Simulation summary

* LiCrSSe (11-20) surface (R3m), 5.4 Å thin film: AM05 (remark: doubtful: it includes the strain energy of another functional's geometry) surface energy 0.83 J/m²
* Ge6SiC (P3m1), (11-20) surface, 9.5 Å film: DFT-LDA (remark: doubtful: it includes the strain energy of another functional's geometry) surface energy 0.93 J/m²
* IrNiSi2 (Pmm2), (110) surface, 8.9 Å film: DFT-LDA (remark: doubtful: it includes the strain energy of another functional's geometry) surface energy 1.63 J/m²
* PtPdGeSi (Pmn21), (100) surface, 7.2 Å film: DFT (PBEsol) surface energy 1.53 J/m²
* Sr2ZrTiO6 (100) surface (I4/m), 8.3 Å thin film: DFT-LDA surface energy 1.33 J/m²
* ZrGeO4 (001) surface (I41/a), 5.3 Å thin film: DFT (PBEsol) surface energy 1.07 J/m²
* hcp Fe (P63/mmc), (11-20) surface, 3.6 Å film: DFT (PBEsol) (remark: doubtful) surface energy 3.91 J/m² [lab value: Fe (Im-3m): mean surface energy 2.1 J/m² (generally measured just below the melting point)]
* Cd2HgZn2S5 (11-20) surface (R3m), 4.0 Å thin film: DFT-LDA (remark: doubtful: it includes the strain energy of another functional's geometry) surface energy 0.39 J/m²
* In4GaP2As3 (100) surface (Imm2), 4.2 Å thin film: DFT (PBE) surface energy 0.41 J/m²
* KO3Br (11-20) surface (R3m), 11.8 Å thin film: PET-OMat-S (machine-learned potential) surface energy 0.10 J/m²
* MnCo3 (110) surface (Pmmm), 4.0 Å thin film: DFT (r2SCAN) (remark: doubtful: it includes the strain energy of another functional's geometry) surface energy 1.91 J/m²
* IrCoSi4 (101) surface (P4/mmm), 9.6 Å thin film: DFT (r2SCAN) (remark: doubtful: the cell's symmetry or starting geometry may have kept it from a lower structure) surface energy 1.37 J/m²
* SeS (001) surface (P4/mmm), 16.5 Å thin film: PW91 (remark: doubtful: it includes the strain energy of another functional's geometry) surface energy -0.04 J/m²
* Sr2InSbN4 (100) surface (C2/m), 5.8 Å thin film: DFT (PBE) surface energy 1.59 J/m²
* Pt2Si3 (0001) surface (P63/mmc), 12.1 Å thin film: DFT (PBEsol) (remark: doubtful: it includes the strain energy of another functional's geometry) surface energy 1.31 J/m²
* wurtzite AlAs (P63mc), (10-10) surface, 13.8 Å film: PBE+D3(BJ) (remark: doubtful: it includes the strain energy of another functional's geometry) surface energy 0.90 J/m²